* ordered In<sub>0.75</sub>Ga<sub>0.25</sub>Sb (space group P-43m): HSE06+D3(BJ) (remark: doubtful: it includes the strain energy of another functional's geometry) E<sub>mix</sub> (ref. InSb and GaSb, both F-43m) 10.80 meV per atom